First-principles data

rhombohedral CdUO4 by r2SCAN shifted to the HSE06 gap → refractive index at long wavelengths 2.38, electronic permittivity 5.66, refractive index at 589 nm 2.50, birefringence at long wavelengths 0.022, birefringence at 589 nm 0.024, Abbe number 14